Calculated properties

crystal & space group & system & functional & remark & result & experiment \\
\hline
hexagonal C2 Ge1 Hf4 Si1 & P$\bar{6}$m2, hexagonal & - & r2SCAN+D3(BJ) & - & heat of formation -0.92 eV atom⁻¹ & - \\
tetragonal Al3 Ga1 N4 & P$\bar{4}$m2, tetragonal & Hg incorporated on the Al sublattice (site 2 of 2), substitution level 1/24 & TM & doubtful: it includes the strain energy of another functional's geometry & substitution energy E$_{sub}$ 6.95 eV & - \\
tetragonal Cl4 Cs2 F2 Mn1 & I4/mmm, tetragonal & neutral Mn vacancy, 36-site supercell & HSE06 & - & total magnetization of the cell 13 μ_B; largest local spin magnetic moment μ$_{spin}$ 2.850 μ_B & - \\
tetragonal Mg2 Rh2 Sr1 & I4/mmm, tetragonal & Ca incorporated on the Mg sublattice, with 10% calcium & HSE06 & - & D(E) averaged from about 0.4 eV below to about 0.4 eV above E$_F$ 0.310 states/eV per atom & - \\
avogadrite (KBF4) & Pnma & - & r2SCAN+rVV10 & - & heat of formation -3.29 eV atom⁻¹ & formation enthalpy = -1882 kJ/mol (298 K) \\
tetragonal Au4 Ce1 Zn2 & I4/mmm, tetragonal & - & r²SCAN & - & atomic volume 18.7 A^3/atom & - \\
rhombohedral In3 Se2 & R$\bar{3}$m, rhombohedral & (10$\bar{1}$1) facet, 3.5 Å slab & TM & doubtful: it includes the strain energy of another functional's geometry & γ$_{surf}$ 0.57 J/m² & - \\
Fe7 Ni3 & - & slab cut parallel to the (100) plane, roughly 13 Å in thickness, a {110} face of the cubic parent, outermost iron substituted with cobalt & r²SCAN & - & net spin moment 2.12 μB/atom & - \\
monoclinic O5 V2 & Cc, monoclinic & neutral H interstitial, 28-atom supercell, V-rich conditions & r2SCAN+D3(BJ)-ATM & - & formation energy -0.84 eV & - \\
HfZrAg & I4mm & Ti substituting for Zr, 1 in 9 & r²SCAN & - & D(E) averaged from about 0.4 eV below to about 0.4 eV above E$_F$ 0.529 states/eV per atom & - \\
cubic Pd3 Se4 Y1 & Pm$\bar{3}$n, cubic & neutral antisite Pd on the Se sublattice, supercell size: 32 atoms, reference: pure elements & r²SCAN & - & formation energy 2.19 eV & - \\
orthorhombic Ag3 Au4 La2 & Fmmm, orthorhombic & (001) facet, 14.5 Å slab & PBEsol & - & γ$_{surf}$ 0.98 J/m² & - \\
trigonal Ga2 Hf1 N2 V3 & P3m1, trigonal & neutral Ga vacancy (next to 6 Ga, 3 Hf and 3 V), 32-site supercell & r²SCAN & - & average outward movement of the atoms coordinating the defect site 0.000 angstrom; largest atomic shift in the host crystal 0.064 angstrom & - \\
hexagonal Nb3 S6 Sn1 & P6$_3$22, hexagonal & - & r2SCAN+D3(BJ) & - & D(E) averaged from about 0.4 eV below to about 0.4 eV above E$_F$ 0.322 states/eV per atom & - \\
CuC$_4$N$_2$H$_4$Cl$_2$ & - & neutral Cl vacancy in a sheet, supercell size: 26 atoms, reference: pure elements & PBEsol & - & formation energy 0.99 eV & - \\
Sn2Ge6SeTe7 & P1 & neutral Ge vacancy (site 3 of 6), 32-atom cell, from the pure elements & LDA & doubtful: it includes the strain energy of another functional's geometry & formation energy 0.51 eV & - \\